| Compound | Symmetry | System | Functional | Remark | Result |
|---|---|---|---|---|---|
| one Pt atom adsorbed on two epitaxial Pt monolayers constrained to the in-plane lattice of their Ir(111) substrate | - | - | r2SCAN+rVV10 | this method missed its lab check on metal adatoms; the added element's arrangement is assumed | energy of adsorption from the free atom (negative for stable adsorption) -4.478 eV |
| the aqueous cleavage of the Hf-N bond of Hf(NH2)3-NHHf(NH2)3 (a cluster model of a nitrogen-rich nitride of Hf) by HF | - | 3 further explicit waters, etchant at 1 mol/L, a path on which the metal first binds the new group | ωB97M-V/C-PCM//B3LYP-D4 | this method missed its lab check; includes the metal's uptake of water; the metal may hold too few waters; forms with a further bridge, which can be much lower, were left out | Gibbs free energy of association of the separated reactants into the reactant complex at 25 °C -343.7 kJ/mol; ΔG of TS1 for Hf-F bond formation at 25 °C with respect to the separate reactants -331.6 kJ/mol; Gibbs free energy of the intermediate (bond intact, new non-water ligand on the metal) relative to the separated reactants at 25 °C -423.4 kJ/mol; ΔG of TS2 vs. separated reactants (Hf–N cleavage, 25 °C) -370.6 kJ/mol; free energy of the product complex with respect to the isolated reactants at 25 °C -386.9 kJ/mol |
| an extra F atom in amorphous W2N | - | mean over cells, without zero-point energy | RPBE on rescaled r2SCAN geometries | not checked against measurements; the glass itself settled at a site, which makes this unsure; a most stable site has a host atom moved to another place, and a lower one may have been missed; a cell of the glass isn't fully settled; a learned potential made the glass | absorption energy per atom at the most stable site relative to F₂ gas -2.37 eV |
| dissociation of adsorbed SiHBr₂ into adsorbed SiBr₂ and H on Si/Ti-terminated C54 TiSi₂(131) (a < b < c setting) | - | - | optB88-vdW//rev-vdW-DF2 | the same calculation in rev-vdW-DF2 missed its lab check; a reactant or product has no intact minimum | activation barrier relative to the adsorbed reactant 0.82 eV |
| CO-precovered Ru(0001) (7.9 CO per nm²) with adsorbed RuO₄ | - | lateral cell area: 1.02 nm² | RPBE//rev-vdW-DF2 | the same calculation in rev-vdW-DF2 missed its lab check on clean surfaces; a bond is so stretched that an adsorbate may be little more than its pieces; an adsorbed state may be short-lived; it may split as it lands; a ligand has nearly left the adsorbed molecule | ΔE_ads (negative for stable adsorption) -0.34 eV; coverage-induced change in adsorption energy from the clean surface (positive if weaker) 2.51 eV |
| anatase (titanium dioxide) | - | In on the Ti site | r2SCAN with HSE06 band edges | such peaks were too low in GaN; this method missed its lab check on levels | luminescence band maximum for radiative capture of an electron by the defect with charge 0 1.71 eV |
| acetylacetone (enol) adsorbed on fluorinated monoclinic ZrO2(-111), with 18.0 F per nm² | - | coverage 0.75 × 10¹⁴ cm⁻², molecular state | r2SCAN+rVV10 | the surface is metastable, as it has a lower form; a bond of the surface opens | sum of the net atomic Bader charges over the adsorbate 0.17 e; vacuum level shift upon adsorption -1.31 eV |
| bare monoclinic HfO2(-111) | - | one impact of a neutral 15 eV Ar atom, incident along the normal, aimed at a point 0.1 Å from the highest Hf atom, on a line that passes 1.69 Å from O at the top and 0.10 Å from Hf 0.9 Å below the top, slab at 0 K, depths below the host's highest atom, negative above it | r2SCAN molecular dynamics | one trajectory, not a mean | kinetic energy of the substrate at t = 51.3 fs 6.34 eV; kinetic energy of the substrate at t = 62.6 fs 4.82 eV; kinetic energy of the substrate at t = 73.5 fs 4.28 eV; kinetic energy of the substrate at t = 115.1 fs 2.29 eV |
| Si₃₂C₁₆O₄₈H₃₂ supercell representing OSG (SiCOH) with one CH₂ bridge per three oxygen bridges | - | one CO2 molecule | r2SCAN+rVV10 | not checked against measurements; the glass is a bond-switching model; in some cells a lower path may be missing | median permeation barrier over 5 cells (highest point on the lowest-barrier path through the glass, relative to the free gas) 0.34 eV; ZPE-corrected Ea for permeation (energy maximum on the lowest-barrier route through the amorphous solid, relative to the free gaseous permeant, median of 5 cells) 0.37 eV; median migration energy Em of 5 model cells (deepest site to the peak of the lowest-barrier path across the glass) 0.78 eV; ZPE-corrected Ea for diffusion (energy maximum on the lowest-barrier route through the amorphous solid, relative to the deepest site, median of 5 cells) 0.79 eV |
| ordered PbZr₀.₅Ti₀.₅O₃ | R3m | Mo interstitial defect | DD-RSH-CAM | a lower state may be missing; less sure for a partly filled d or f shell; this method missed its lab check | E(4+/3+) - E_VBM 2.14 eV; E_CBM - E(4+/3+) 2.25 eV; E(3+/2+) - E_VBM 2.87 eV; E_CBM - E(3+/2+) 1.51 eV; E(2+/+) - E_VBM 3.20 eV; E_CBM - E(2+/+) 1.19 eV |
| fluorine substituting for oxygen in amorphous indium gallium zinc oxide (In:Ga:Zn = 3:2:1) | - | O site originally coordinated by two Ga at 1.98 and 2.11 Å and two In at 2.12 and 2.19 Å | DD-PBE0 | a learned potential made the glass; not checked against measurements; one site in one model | energy change on filling the oxygen vacancy from ½F₂ (charge 0 before and +1 after, Fermi level at the conduction band edge, negative if favourable) -3.95 eV; energy change on filling the oxygen vacancy from ½F₂ (charge +2 before and +1 after, Fermi level at the conduction band edge, negative if favourable) -4.78 eV |
| substitutional Cu on the Al site at the Σ5 (210)[001] symmetric tilt grain boundary in L1₂-ordered Al₃Sc | - | 1 solute atom per 1.12 nm² | r2SCAN | not checked against measurements | Rice-Wang ΔW_sep per solute, most favorable free-surface site on either side of the fracture (< 0 embrittling) 0.68 eV; change in ideal work of separation per area, solute in its most stable free-surface site on either side 0.10 J/m^2; surface segregation energy from a substitutional site in bulk Al₃Sc, solute at its most stable site on either fracture surface (negative if bound) 0.05 eV |
| the gas-phase reaction Al(dmamp)3 → Al(dmamp)2 + dmamp | - | dmamp: 1-dimethylamino-2-methyl-2-propoxo | ωB97M-V//PBE0-D3(BJ) | not checked against measurements | reaction enthalpy for bond cleavage at 298 K 527.4 kJ/mol; ΔGr at 298 K and 1 bar 460 kJ/mol; ΔGr at 500 K and 1 bar 412 kJ/mol; ΔGr at 700 K and 1 bar 364 kJ/mol |
| gaseous AlF2 | - | name: aluminium difluoride | ωB97X-D3(BJ) | - | zero-point vibrational energy 0.117 eV |
| an O vacancy near the interface of amorphous HfO2 on amorphous Al2O3 | - | 0.5 Å into the amorphous Al2O3 from interface 2, at a site bonded to 2 Al + 1 Hf | HISS | one site in one model; the same calculation in HSE06 missed its lab check | U_eff (q = 0) 2.33 eV; U_eff (q = -1) -0.17 eV |
| Re on Zr's site in free-standing monolayer 1T-ZrS2 | - | - | HSE06 | r2SCAN+rVV10 and HSE06 give different structures; such sites, shapes and spins missed their lab check | Re–S bond length to the nearest neighbor (q = +1) 2.28 Å; atomic charge of Re by Bader partitioning, total charge +1 1.52 e |
| β-Si3N4 | P63/m | Ge on Si's site, net spin 1 μB at charge -1 and 0 μB at charge -2 | DD-r2SCAN + one-dimensional multiphonon theory with HSE06 coupling | one charge is never the lowest (negative U); it has rearranged away from the named sites; one vibration describes it poorly; such values missed their lab check badly, and real capture can be far faster | electron capture cross-section σn at 300 K via direct multiphonon emission, defect charge q = -1 before capture 3.1e-19 cm² |
| 2×1-reconstructed Si(100) with both atoms of each dimer terminated by one H apiece | - | reaction Si-H* + Si3H8 → Si-SiH(SiH3)2* + H2, slab cell with a surface area of 1.18 nm² | optB88-vdW//r2SCAN+rVV10 | not checked against measurements | reaction energy from the separated reactants to the adsorbed products -0.71 eV; ΔE, separated reactants → separated products -0.61 eV; E_des of the gaseous product 0.10 eV |
| a-In₂O₃ | - | In atom (bonded to 5 O; to 6 O without the defect; 2.33 Å from the defect) at an O vacancy (charge +2; the missing O was bonded to 3 In; nearest metals In at 2.1 Å, In at 2.1 Å, In at 2.3 Å, In at 3.5 Å and In at 3.6 Å) | r2SCAN | not checked against measurements; a learned potential made the glass; includes a lasting rearrangement of the glass; without the cell's charged background, about 0.2 eV higher per unit of positive charge; with the core hole its sign may differ | initial-state In 1s core-level shift (CLS) from the mean In binding energy in the defect-free film 0.36 eV; In 1s binding energy shift without final-state effects, relative to the same atom in the absence of the defect 0.26 eV |
| two-atom system of uncharged In and Hf in free space | - | lowest-energy state found, separate α and β spatial orbitals | scalar-relativistic r2SCAN | - | S² expectation value at an internuclear distance of 2.6 Å 4.02 |
| two-atom system of uncharged Ga and Pd in free space | - | energies in the center-of-mass system, classical scattering by the repulsive branch of the lowest state identified | scalar-relativistic Hartree-Fock | not checked against measurements | cross section for momentum transfer at an energy of 100 eV 4.37 Å²; cross section for momentum transfer at an energy of 300 eV 2.77 Å²; cross section for momentum transfer at an energy of 1000 eV 1.49 Å²; cross section for momentum transfer at an energy of 3000 eV 0.805 Å² |
| outward diffusion of B at the Rh(111) surface | - | 1.8 B atoms/nm², from its most stable site up to 2.15 Å deep to that on the surface | r2SCAN+rVV10 on rescaled rev-vdW-DF2 geometries | not checked against measurements; the slab may have a lower magnetic state | overall activation energy (no ZPE) 1.53 eV |
| the gas-phase dissociation PtCl2 → PtCl + Cl | - | - | ωB97M-V//ωB97X-D3(BJ) | not checked against measurements | D_0 3.34 eV |
| gaseous VOCl | - | name: chlorooxovanadium | ωB97X-D3(BJ) | - | harmonic vibrational frequency of mode 1 of 3 (ascending order) 88 1/cm; harmonic vibrational frequency of mode 2 of 3 (ascending order) 401 1/cm; harmonic vibrational frequency of mode 3 of 3 (ascending order) 1108 1/cm |
| AlN(0001), with three F for every four top Al atoms | - | etch step *AlF + *N + HF(g) + H2O(g) → *AlF-F + *N-H + H2O(g) (HF splitting its H-F bond over AlF and N, with H2O as the proton's relay), starting coordination of one N at the site: 4 Al at 1.91, 1.93, 1.94, 1.95 Å, A_cell = 1.00 nm² | r2SCAN+rVV10 | not checked against measurements; other bonds change too; the polar slab has an unscreened field; the product isn't quite the equation's | E(separated products) − E(separated reactants) -0.58 eV; energy of the adsorbed products relative to the separated reactants -3.18 eV |
| CsK₂ | P6₃/mmc | geometry optimized at the r²SCAN level | HSE06 + Boltzmann transport with a constant mean free path | the same calculation in r2SCAN missed its lab check | ordinary Hall coefficient R0 at 295 K in a weak field parallel to a (negative for electron-like carriers) -6.88 ×10⁻¹⁰ m³/C; ordinary weak-field Hall coefficient at 295 K with the field along the c axis (negative for electron-like carriers) 0.008 ×10⁻¹⁰ m³/C; low-field ordinary Hall constant at 295 K, averaged over field directions (positive if hole-like) -4.59 ×10⁻¹⁰ m³/C |
| disordered bcc W₀.₆₆₇Ti₀.₃₃₃ alloy slipped on (110) by half the Burgers vector 1/2[11̄1] | - | neglecting segregation | PBEsol on r2SCAN geometries | not checked against measurements | generalised stacking fault energy 1245 mJ/m² |
| BuSH adsorbed on W(110), with half a layer of O in threefold hollows (2×1) | - | coverage 0.88 × 10¹⁴ cm⁻², molecular state | rev-vdW-DF2 | not checked against measurements; at best metastable, as a reacted form is lower in r2SCAN+rVV10 | binding energy to the surface (negative if bound) -1.24 eV |
| Ti at the coincidence interface between Ru(0001) and bcc Ta(110) | - | solute coverage 1 atom per 0.76 nm², 6:5 coincidence cell, 19.5° rotation, Ta strained 0.2% and -1.8% | r2SCAN | not checked against measurements; an idealized interface, with no sites tried inside the Ta; the conductor would break within itself first | E_seg,FS (solute, bulk Ru substitutional site to Ru fracture surface, negative if bound) -0.47 eV |
| two-atom system of uncharged B and Fe in free space | - | lowest state found, E(AB) − E(A) − E(B) | scalar-relativistic r2SCAN | not checked against measurements | V(r = 1.4 Å) -1.378 eV; V(r = 1.5 Å) -2.314 eV |
| gas-phase dissociation Hf(NEt2)4⁺ → Hf(NEt2)3⁺ (rearranged) + NEt2 | - | - | ωB97M-V//ωB97X-D3(BJ) | not checked against measurements | dissociation energy D_0 1.99 eV |
| PH₂(a) → PH(a) + H(a) on the Si-terminated (111) face of CoSi₂ | - | - | r2SCAN+rVV10//rev-vdW-DF2 | the same calculation in rev-vdW-DF2 missed its lab check; the barrier may be too low, as DFT didn't follow the whole path | activation barrier relative to the adsorbed reactant 0.56 eV |